First-principles data

At the r2SCAN level, Ba6Sr12Ca [R-3] shows a cell volume per atom of 61.1 Å³/atom.

At the r2SCAN level, Hf2NbNi [P4/mmm] shows an imaginary part of the interband dielectric function at 0.5 eV of 80, an imaginary part of the interband dielectric function at 0.75 eV of 84, an imaginary part of the interband dielectric function at 1 eV of 57, an imaginary part of the interband dielectric function at 1.25 eV of 39, an imaginary part of the interband dielectric function at 1.5 eV of 40 and an imaginary part of the interband dielectric function at 2 eV of 19.